First-principles data

[MACE-MPA-0 (machine-learned potential)] rhombohedral intermetallic V7Cr6 (R-3m, rhombohedral) (remark: without LO-TO splitting): top optical phonon = 285 cm⁻¹
[r2SCAN+D3(BJ)] monoclinic GeH3BCl5NSi (P2_1/m, monoclinic), under an applied pressure of 3 GPa: volume = 17 Å³ per atom